| Crystal | System | Method | Remark | Result |
|---|---|---|---|---|
| H diffusion into the Rh(111) surface | 10.6 hydrogen adatoms per square nanometer (6 per cell), all left on the surface but the most weakly bound, which moves from its best buried site no deeper than 2.15 Å to its best site 2.15 to 4.3 Å deep | rev-vdW-DF2 | not checked against measurements | overall barrier (without zero-point energy) 0.53 eV; zero-point correction to the barrier 0.06 eV; rate prefactor (300 °C) 7.4e+12 s⁻¹ |
| Mo(110) with 0.9 Cl per nm² on its terrace | etch step *Mo + *Cl → MoCl(g) (the Mo is an adatom, and takes Cl from the terrace), 1.12 nm² cell | rev-vdW-DF2//r2SCAN+rVV10 | not checked against measurements; a higher saddle may lie on the way; the open-shell product is less sure | overall barrier (largest rise from any state to a later one, desorption included) 6.10 eV |